DFT results

| compound | case | method | remark | total reaction energy per atom removed [eV] |
|---|---|---|---|---|
| a-Al₂O₃ with 7.2 F/nm² | reaction Al* + 3 F* + 2 SiCl4(g) → Al vacancy + AlFCl2(g) + 2 SiFCl3(g) at a top Al atom (originally bonded to 2 O and 2 F), 1.11 nm² cell | RPBE//r2SCAN+rVV10 | r2SCAN+rVV10 missed its lab check on which materials etch; one patch of a glass that a learned potential made; the surface is metastable, as it has a lower form | 1.23 |
| α-AlF₃(01-12) with an added AlF₃ monomer | reaction Al* + 3 F* + NH3(g) → AlF3(NH3)(g) at the added Al atom (originally bonded to 5 F), 1.92 nm² cell | r2SCAN+rVV10 | not checked against measurements | 1.64 |
| HfF4(100) with one added HfF4 unit | reaction Hf* + 4 F* + 4 Hacac(g) → Hf(acac)4(g) + 4 HF(g) at the added Hf atom (originally bonded to 6 F), 1.52 nm² cell | ωB97M-V//r2SCAN+rVV10 | r2SCAN+rVV10 missed its lab check on which materials etch | 1.72 |